Computed values

orthorhombic LaYAu in Amm2, no. 38 by DFT-r2SCAN => mean Bader charge (La) 1.16 e, mean Bader charge (Y) 1.31 e, mean Bader charge (Au) -2.47 e